KAg3Cl5F (Amm2) by PET-MAD-S 1.6 (machine-learned potential) (remark: doubtful: the cell and its end members may not have kept one structure) => energy of mixing from KAg3Cl6 and KAg3F6 in the Cmmm structure 16.27 meV/atom